| Crystal | Symmetry | Functional | Result |
|---|---|---|---|
| Pd₂TaAl | P4/mmm | r2SCAN | calculated E_g (with SOC) 0.00 eV |
| LaAg2Si2 | P4/nmm | r2SCAN | mean La Bader volume 22.3 Å3; mean Ag Bader volume 20.2 Å3; mean Si Bader volume 18.9 Å3 |